PBE+D3(BJ) gives MoSTe [R3m] (biaxially strained by +1.2% in the (0001) plane) a lowest ω<sub>opt</sub>(Γ) (< 0 if imaginary) of 161.7 cm^-1. SevenNet-l3i5 (machine-learned potential) predicts that CoNi<sub>3</sub>V<sub>8</sub> [Pm-3m] has a lowest ω<sub>opt</sub>(Γ) (< 0 if imaginary) of -98.02 cm^-1.